{"formula": "Zn2PN3", "sg": "Cmc21", "xc": "diffusion Monte Carlo on cohesion (with LDA's fixed nodes, against r2SCAN)", "DMC correction to E_coh [eV atom⁻¹]": -0.05}